Simulation summary

GGA-PBEsol run on Mo3Cu in Pm-3n, No. 223 finished: density of states within about 0.2 eV of the Fermi level = 0.816 states/eV per atom
SevenNet-l3i5 (machine-learned potential) run on Mn3Mg3Se2Te4 in Cm, No. 8 finished: energy of formation = -0.60 eV/atom
GGA-PBEsol run on SrCuSeF in P4/nmm, No. 129, +1.5% equibiaxial strain in (001) (remark: doubtful) finished: hole mass (harmonic mean over directions) = 0.629 m_e
r2SCAN meta-GGA run on Ba3Sc2HfO9 in P-3m1, -1% biaxial strain in the (0001) plane finished: lattice constant a = 5.851 Å, lattice constant c = 7.314 Å, density = 6.314 g/cm³, mean distance to the nearest neighbour = 2.243 Å, shortest distance from Sc to its first shell of neighbours = 2.090 Å, longest distance from Sc to its first shell of neighbours = 2.099 Å